DFT results

Formula & Symmetry & Case & Method & Result \\
\hline
ordered InAl$_{0.5}$Ga$_{0.5}$O$_{3}$ & Cm & (100)-plane biaxial strain: +4.5%, cell clamped out of plane & PET-OMat-S (machine-learned potential) & energy relative to the unstrained cell 39.16 meV/atom; mean in-plane stress, positive in tension 10.38 GPa \\
SnGeSSe & Pm & +2% biaxial strain in the (001) plane & HSE06@PBE & calculated smallest direct gap 1.394 eV \\
Ag$_{2}$GaTb & Fm$\bar{3}$m, No. 225 & -2.4% axial strain in the [001] direction & PET-OMat-S (machine-learned potential) & volume 20.0 Å³/atom \\
thortveitite-type indium pyrosilicate & - & (100)-plane biaxial strain: +2.25% & PET-OMAD-S (machine-learned potential) & energy relative to the unstrained cell 8.234 meV/atom; mean in-plane stress, positive in tension 4.802 GPa \\